Computed values

Sb4SiSe4S4 [Imm2]; PBEsol+D3; energy of mixing from Sb4SiSe8 and Sb4SiS8 in the F-43m structure: 4.200 meV/atom